Calculated properties

r2SCAN gives SnPu$_{3}$H in Pm$\bar{3}$m, cubic a magnetization of 1.93 T and a spin polarization at E$_{F}$ of 93 %.

r2SCAN predicts that CuPt$_{6}$Co$_{5}$ in Cmmm, orthorhombic has a magnetization of 0.91 T and a spin polarization at E$_{F}$ of -56 %.

r2SCAN gives TcPaSiH$_{2}$ in Cmcm, orthorhombic a density of states at the Fermi energy of 0.57 per eV per atom.

r2SCAN+rVV10 predicts that MnCsSb in P4/nmm, tetragonal has a m$_{h}$ (∥ ab) of 0.56 m₀.

r2SCAN predicts that In$_{3}$Ir$_{2}$HfY$_{2}$ in Amm2, orthorhombic has a second-order elastic constant C$_{11}$ of 117 GPa, a second-order elastic constant C$_{12}$ of 89.2 GPa, a second-order elastic constant C$_{13}$ of 74.7 GPa, a second-order elastic constant C$_{22}$ of 149 GPa, a second-order elastic constant C$_{23}$ of 74.6 GPa and a second-order elastic constant C$_{33}$ of 175 GPa.

r2SCAN predicts that Ga$_{3}$PdLa in I4mm, tetragonal has a density of states at the Fermi energy of 0.41 per eV per atom.

r2SCAN predicts that Mg5Ag4Sn in P4/mmm (remark: metallic, and in good metals electrons carry most of the heat) has a Pugh ratio (K/G) of 3.25, a v$_{l}$ of 3.92 km/s, a transverse elastic wave velocity v$_{t}$ of 1.83 km/s, a Debye velocity of 2.06 km/s, a Debye temperature T$_{D}$ of 230 K and a lower limit of lattice thermal conductivity of 0.59 W/(m·K).

r2SCAN gives Ag3Zn12Al in P4/mmm an imaginary dielectric function ε$_{2}$ (interband only) at 3 eV of 8.2 and an imaginary dielectric function ε$_{2}$ (interband only) at 5 eV of 2.1.

r2SCAN gives Bi$_{4}$Pd$_{5}$ in I4/m, tetragonal an average QTAIM charge of Pd of -0.34 e and an average QTAIM charge of Bi of 0.43 e.

HSE06 predicts that VMg$_{2}$O$_{3}$ in Immm, orthorhombic has a computed E$_{g}$ of 3.25 eV.

r2SCAN + spin-orbit coupling gives Tl2Pb2TeO6 in C2/m a valence-band spin-splitting energy of 0.00 meV, a valence-band spin-splitting strength α$_{v}$ of 0.00 eV Å, a conduction-band spin splitting of 0.00 meV and a conduction band spin splitting parameter α$_{c}$ of 0.00 eV Å.

r2SCAN gives Ta2Mn3Ni in R-3m a formation energy per atom of -0.12 eV/atom.

r2SCAN gives Sn$_{2}$CoLa$_{6}$S$_{14}$ in P3, trigonal a magnetization of 0.063 T.

r2SCAN gives GaNi$_{7}$Sb$_{2}$As$_{2}$ in I4/mmm, tetragonal an ε′(633 nm) of -8.6 and an ε″(633 nm) of 20.

r2SCAN predicts that Cu$_{4}$PdSr$_{2}$Ge$_{3}$ in P$\bar{4}$m2, tetragonal has an average Bader volume of Sr of 17.8 Å³, an average Bader volume of Pd of 20.7 Å³, an average Bader volume of Cu of 15.8 Å³ and an average Bader volume of Ge of 21.3 Å³.

r2SCAN gives GeSi2As4 in I-42m a formation energy per atom of -0.03 eV/atom.